| Compound | Symmetry | Case | Functional | avg. surface energy γ$_{s}$ [J/m²] | Mean tensile surface stress averaged over in-plane directions [N/m] |
|---|---|---|---|---|---|
| Cr2 Te4 Zn1(111) slab | No. 227 | outermost layer Cr, subsurface Zn and, on the other side, outermost layer Zn, subsurface 3 Te | r2SCAN+rVV10 | 0.73 | 0.0 |